Calculated properties

| crystal | space group | case | theory | remark | result |
|---|---|---|---|---|---|
| tetragonal barium tungsten oxide | I41/amd, #141 | - | PET-MAD-S 1.6 (machine-learned potential) | - | atomic volume 19.3 Å³ per atom |
| trigonal ScInAlN3 | P3m1, #156 | - | r2SCAN | - | atomic volume 10.8 Å³ per atom |
| rhombohedral AlB4P3As2 | R3m, #160 | P = 6 GPa | HSE12 | - | theoretical minimum direct energy gap 2.607 eV |
| orthorhombic Ga3BP4 | Amm2, #38 | - | GFN1-xTB (tight binding) | - | arithmetic mean of the Voigt and Reuss shear moduli 41.00 GPa; VRH-averaged elastic modulus E 105.6 GPa; νH 0.287; Vickers hardness (empirical model) 6.190 GPa; polycrystalline longitudinal sound velocity 6.190 km s⁻¹; polycrystalline transverse sound velocity 3.381 km s⁻¹ |
| monoclinic Ga3AlNAs3 | Pm, #6 | (001) plane strained biaxially by +0.5% | GFN1-xTB (tight binding) | without LO-TO splitting | ω_max(Γ) 371 cm⁻¹ |
| tetragonal MnFe2Ni | I4/mmm, #139 | (001) plane strained biaxially by -1% | HSE12s | doubtful: it relaxed to a cell whose proportions differ from the given one's by over 8% | atomic volume 14.4 Å³ per atom |
| orthorhombic ZnCdI4 | P2221, #17 | - | PET-MAD-S 1.6 (machine-learned potential) | - | arithmetic mean of the Voigt and Reuss shear moduli 5.41 GPa; VRH-averaged elastic modulus E 13.46 GPa; νH 0.244; polycrystalline longitudinal sound velocity 1.848 km s⁻¹; polycrystalline transverse sound velocity 1.076 km s⁻¹; elastic Debye temperature θD 103.4 K |
| tetragonal CeFeCoP2 | I-4m2, #119 | - | PBEsol+SOC | doubtful: the cell and its end members may not have kept one structure | energy relative to the composition-weighted average of CeFe2P2 and CeCo2P2 in their I4/mmm forms 14.12 meV/atom |